Calculated properties

orthorhombic NaNiF3 (sodium nickel fluoride) (Pnma, orthorhombic), (100)-oriented surface, outermost layer 2 F, subsurface Na | r2SCAN+U | displacement of surface fluorine atoms away from the middle of the slab: -0.18 Å
MgPdSi (P21/c), (010) surface, ending in MgPdSi over MgPdSi | r2SCAN | displacement of surface palladium atoms away from the middle of the slab: -0.31 Å | displacement of surface magnesium atoms away from the middle of the slab: -0.14 Å | displacement of surface silicon atoms away from the middle of the slab: 0.00 Å
CrO2F2 (P21/c), (100) surface, ending in O over O and Cr | r2SCAN+rVV10 | displacement of surface oxygen atoms away from the middle of the slab: 0.02 Å
CuIn2AsS2 (I-4m2), (001) surface, ending in half a plane of Cu over S | r2SCAN | displacement of surface copper atoms away from the middle of the slab: -1.04 Å
monoclinic KTlO(001) slab (C2/m, monoclinic), outermost layer Tl, subsurface O | r2SCAN | displacement of surface thallium atoms away from the middle of the slab: -0.14 Å
vacancy-ordered double perovskite rubidium hexabromopalladate(111) slab (Fm-3m, cubic), outermost layer RbBr3, subsurface Pd | r2SCAN+rVV10 | displacement of surface bromine atoms away from the middle of the slab: 0.01 Å | displacement of surface rubidium atoms away from the middle of the slab: -0.18 Å
rhombohedral Rb2PbCr2O8(01-12) slab (R-3m, rhombohedral), outermost layer Rb, subsurface O and O | r2SCAN | displacement of surface rubidium atoms away from the middle of the slab: -0.30 Å
orthorhombic Rb2Se5(001) slab (P212121, orthorhombic), outermost layer Se, subsurface RbSe | r2SCAN+rVV10 | displacement of surface selenium atoms away from the middle of the slab: -0.04 Å
orthorhombic MgSe2(010) slab (Pnnm, orthorhombic), outermost layer Se, subsurface Mg | r2SCAN | displacement of surface selenium atoms away from the middle of the slab: 0.07 Å
orthorhombic Ag2SnTeS2(110) slab (Cmc21, orthorhombic), outermost layer AgSnTeS, subsurface Ag | r2SCAN+rVV10 | displacement of surface tin atoms away from the middle of the slab: -0.56 Å | displacement of surface tellurium atoms away from the middle of the slab: 0.50 Å | displacement of surface silver atoms away from the middle of the slab: -0.73 Å | displacement of surface sulfur atoms away from the middle of the slab: -0.08 Å
orthorhombic Sc2Te(001) slab (Pnma, orthorhombic), outermost layer half a plane of Sc, subsurface Te, Sc, Te, Sc, Sc, Sc, ScTe, ScTe, Sc, Sc, Sc, Te, Sc, Te, 2 Sc and Te | r2SCAN | displacement of surface scandium atoms away from the middle of the slab: -0.32 Å
hexagonal tungsten disilicide(0001) slab, outermost layer WSi2, subsurface WSi2 | r2SCAN | displacement of surface tungsten atoms away from the middle of the slab: -0.21 Å | displacement of surface silicon atoms away from the middle of the slab: 0.06 Å
orthorhombic TlSnPS4(100) slab (Pna21, orthorhombic), outermost layer S, subsurface S and Tl | r2SCAN+rVV10 | displacement of surface sulfur atoms away from the middle of the slab: -0.35 Å
tetragonal Ta2Ru(101) slab (I4/mmm, tetragonal), outermost layer half a plane of Ru, subsurface Ta | r2SCAN | displacement of surface ruthenium atoms away from the middle of the slab: -0.34 Å
tetragonal CaNi4Sn2(310) slab (I4/mcm, tetragonal), outermost layer 2 Ni, subsurface Sn | r2SCAN | displacement of surface nickel atoms away from the middle of the slab: -0.18 Å
tetragonal CrAu4(101) slab (I4/m, tetragonal), outermost layer half a plane of Cr, subsurface Au | r2SCAN | displacement of surface chromium atoms away from the middle of the slab: -0.32 Å
AgHfO(PO4) (C2/c), (100) surface, ending in O over O and AgHfOP | r2SCAN | displacement of surface oxygen atoms away from the middle of the slab: 0.02 Å
cubic RhBe(110) slab (Pm-3m, cubic), outermost layer RhBe, subsurface RhBe | r2SCAN | displacement of surface rhodium atoms away from the middle of the slab: 0.01 Å | displacement of surface beryllium atoms away from the middle of the slab: -0.15 Å
La2SiO5 (C2/c), (20-1) surface, ending in half a plane of O over O | r2SCAN | displacement of surface oxygen atoms away from the middle of the slab: -0.48 Å
t-lanthanum niobate(112) slab, outermost layer O, subsurface 2 O | r2SCAN | displacement of surface oxygen atoms away from the middle of the slab: -0.16 Å
tetragonal Ag2HgGeS4(001) slab (I-42m, tetragonal), outermost layer half a plane of Ag, subsurface 2 S | r2SCAN | displacement of surface silver atoms away from the middle of the slab: -1.16 Å
Tm3Os (Pnma), (010) surface, ending in Tm over TmOs | r2SCAN | displacement of surface thulium atoms away from the middle of the slab: -0.08 Å
Heusler Pd2MnGe(111) slab (Fm-3m, cubic), outermost layer half a plane of Ge, subsurface Pd | r2SCAN | displacement of surface germanium atoms away from the middle of the slab: -0.23 Å
rhombohedral BaNi2Ga(0001) slab (R-3m, rhombohedral), outermost layer half a plane of Ba, subsurface Ni | r2SCAN | displacement of surface barium atoms away from the middle of the slab: -0.38 Å